First-principles data

Compound  Space group  Case  Method  Remark  Result
rhombohedral silver orthoborate  R3̄c  point defect V_B  r2SCAN with HSE06 band edges  -  zero-phonon energy for electron capture at a centre of charge +1 1.27 eV; lattice reorganization energy λ (e⁻ capture, initial q = +1) 0.43 eV; average phonon energy ⟨ħω⟩ for electron trapping at a defect of charge +1 65 meV; classical ΔEb for nonradiative electron capture at charge +1 0.42 eV; luminescence peak if a centre of charge +1 captures an electron radiatively 0.84 eV; PL FWHM (300 K, electron capture, initial charge +1) 0.43 eV
rhombohedral Ba₃Lu₄O₉  R32  point defect V_O, site 9d at 0.55 0 0  r2SCAN with HSE06 band edges  further charges may be stable; The perfect crystal gains by a distortion that a defect or a carrier set off in another calculation, so it is probably unstable at 0 K, and these numbers are for the undistorted form; From another starting structure this defect rearranged the whole cell, so a lower form exists, its energies are upper limits, and its levels may be wrong  E_ZPL (hole capture, initial charge +1) 2.97 eV; relaxation energy for hole capture in charge state +1 0.92 eV; avg. phonon energy (h⁺ capture at q = +1) 41 meV; lower bound on the electron–phonon coupling strength (Huang–Rhys S) for hole capture at defect charge +1 22.5; classical hole capture barrier (q = +1) 1.15 eV; peak photon energy emitted if hole capture by the +1 charge state is radiative 2.05 eV
monoclinic Ca₄SiN₄  P2₁/c  point defect Al_Si  r2SCAN with HSE06 band edges  further charges may be stable  zero-phonon energy for electron capture at a centre of charge 0 1.74 eV; lattice reorganization energy λ (e⁻ capture, initial q = 0) 0.62 eV; average phonon energy ⟨ħω⟩ for electron trapping at a defect of charge 0 59 meV; lower limit on the Huang–Rhys factor for electron capture by a center of charge 0 10.5; classical ΔEb for nonradiative electron capture at charge 0 0.50 eV; luminescence peak if a centre of charge 0 captures an electron radiatively 1.12 eV
tilasite (CaMg(AsO₄)F)  -  point defect Li_Mg  r2SCAN with HSE06 band edges  -  zero-phonon energy for electron capture at a centre of charge 0 4.49 eV; lattice reorganization energy λ (e⁻ capture, initial q = 0) 1.60 eV; average phonon energy ⟨ħω⟩ for electron trapping at a defect of charge 0 61 meV; lower limit on the Huang–Rhys factor for electron capture by a center of charge 0 26.0; classical ΔEb for nonradiative electron capture at charge 0 1.30 eV; luminescence peak if a centre of charge 0 captures an electron radiatively 2.88 eV
TiO2(B)  C2/m  O vacancy, site 4i at 0.13 0 0.5  r2SCAN with HSE06 band edges  further charges may be stable  E_ZPL (hole capture, initial charge +1) 3.97 eV; relaxation energy for hole capture in charge state +1 0.91 eV; avg. phonon energy (h⁺ capture at q = +1) 89 meV; lower bound on the electron–phonon coupling strength (Huang–Rhys S) for hole capture at defect charge +1 10.2; classical hole capture barrier (q = +1) 2.59 eV; peak photon energy emitted if hole capture by the +1 charge state is radiative 3.07 eV
pyrochlore lanthanum hafnate  -  point defect V_La  r2SCAN with HSE06 band edges  -  zero-phonon energy for electron capture at a centre of charge -2 4.87 eV; lattice reorganization energy λ (e⁻ capture, initial q = -2) 1.40 eV; average phonon energy ⟨ħω⟩ for electron trapping at a defect of charge -2 46 meV; lower limit on the Huang–Rhys factor for electron capture by a center of charge -2 30.3; classical ΔEb for nonradiative electron capture at charge -2 2.15 eV; luminescence peak if a centre of charge -2 captures an electron radiatively 3.47 eV
tetragonal Ga₂SiSe  I4̄2d  point defect Sn_Ga  r2SCAN with HSE06 band edges  -  E_ZPL (hole capture, initial charge 0) 1.40 eV; relaxation energy for hole capture in charge state 0 0.36 eV; avg. phonon energy (h⁺ capture at q = 0) 18 meV; lower bound on the electron–phonon coupling strength (Huang–Rhys S) for hole capture at defect charge 0 19.8; classical hole capture barrier (q = 0) 0.75 eV; peak photon energy emitted if hole capture by the 0 charge state is radiative 1.04 eV
TmAcWO6  P312  Tm on Ac's site  r2SCAN with HSE06 band edges  -  zero-phonon energy for electron capture at a centre of charge +1 3.58 eV; lattice reorganization energy λ (e⁻ capture, initial q = +1) 1.51 eV; average phonon energy ⟨ħω⟩ for electron trapping at a defect of charge +1 40 meV; lower limit on the Huang–Rhys factor for electron capture by a center of charge +1 37.8; classical ΔEb for nonradiative electron capture at charge +1 0.71 eV; luminescence peak if a centre of charge +1 captures an electron radiatively 2.07 eV
monoclinic LaSbS₂Br₂  P2₁/c  point defect N_S, site 4e at 0.16 0.67 0.8  r2SCAN+rVV10 with HSE06 band edges  -  zero-phonon energy for electron capture at a centre of charge 0 2.29 eV; lattice reorganization energy λ (e⁻ capture, initial q = 0) 0.76 eV; average phonon energy ⟨ħω⟩ for electron trapping at a defect of charge 0 20 meV; classical ΔEb for nonradiative electron capture at charge 0 0.78 eV; luminescence peak if a centre of charge 0 captures an electron radiatively 1.54 eV; PL FWHM (300 K, electron capture, initial charge 0) 0.48 eV
trigonal Cu₂ScInO₄  P3̄m1  point defect V_In  r2SCAN with HSE06 band edges  further charges may be stable  zero-phonon energy for electron capture at a centre of charge -2 0.97 eV; lattice reorganization energy λ (e⁻ capture, initial q = -2) 0.53 eV; average phonon energy ⟨ħω⟩ for electron trapping at a defect of charge -2 63 meV; lower limit on the Huang–Rhys factor for electron capture by a center of charge -2 8.4; classical ΔEb for nonradiative electron capture at charge -2 0.09 eV
monoclinic ordered Hf₀.₅Zr₀.₅O₂  P2₁  point defect V_O, site 2a at 0.43 0.14 0.37  HSE06 hybrid DFT  further charges may be stable  E_ZPL (hole capture, initial charge +1) 3.66 eV; relaxation energy for hole capture in charge state +1 1.11 eV; avg. phonon energy (h⁺ capture at q = +1) 52 meV; lower bound on the electron–phonon coupling strength (Huang–Rhys S) for hole capture at defect charge +1 21.4; classical hole capture barrier (q = +1) 1.46 eV; peak photon energy emitted if hole capture by the +1 charge state is radiative 2.55 eV
monoclinic zirconia  P2₁/c  point defect Crᵢ  HSE06 hybrid DFT  further charges may be stable  zero-phonon energy for electron capture at a centre of charge +3 3.05 eV; lattice reorganization energy λ (e⁻ capture, initial q = +3) 1.51 eV; average phonon energy ⟨ħω⟩ for electron trapping at a defect of charge +3 56 meV; lower limit on the Huang–Rhys factor for electron capture by a center of charge +3 26.9; classical ΔEb for nonradiative electron capture at charge +3 0.39 eV; luminescence peak if a centre of charge +3 captures an electron radiatively 1.54 eV
2H-copper scandium oxide  -  point defect F_O  r2SCAN with HSE06 band edges  further charges may be stable  E_ZPL (hole capture, initial charge -1) 2.43 eV; relaxation energy for hole capture in charge state -1 0.65 eV; avg. phonon energy (h⁺ capture at q = -1) 53 meV; lower bound on the electron–phonon coupling strength (Huang–Rhys S) for hole capture at defect charge -1 12.4; classical hole capture barrier (q = -1) 1.21 eV; peak photon energy emitted if hole capture by the -1 charge state is radiative 1.78 eV
monoclinic SrB₂S₄  P2₁/c  point defect Sᵢ  r2SCAN with HSE06 band edges  further charges may be stable  E_ZPL (hole capture, initial charge -2) 2.70 eV; relaxation energy for hole capture in charge state -2 1.16 eV; peak photon energy emitted if hole capture by the -2 charge state is radiative 1.54 eV; PL FWHM (300 K, hole capture, initial charge -2) 0.59 eV
orthorhombic BaAu₂SnS₄  C222₁  point defect Cr_Sn  r2SCAN+rVV10 with HSE06 band edges  further charges may be stable  E_ZPL (hole capture, initial charge -1) 0.79 eV; relaxation energy for hole capture in charge state -1 0.42 eV; avg. phonon energy (h⁺ capture at q = -1) 20 meV; lower bound on the electron–phonon coupling strength (Huang–Rhys S) for hole capture at defect charge -1 21.2; classical hole capture barrier (q = -1) 0.08 eV; peak photon energy emitted if hole capture by the -1 charge state is radiative 0.37 eV
Au2O3  Fdd2  Nd on Au's site  r2SCAN with HSE06 band edges  -  zero-phonon energy for electron capture at a centre of charge +1 2.24 eV; lattice reorganization energy λ (e⁻ capture, initial q = +1) 0.21 eV; average phonon energy ⟨ħω⟩ for electron trapping at a defect of charge +1 37 meV; lower limit on the Huang–Rhys factor for electron capture by a center of charge +1 5.7; classical ΔEb for nonradiative electron capture at charge +1 4.85 eV; luminescence peak if a centre of charge +1 captures an electron radiatively 2.03 eV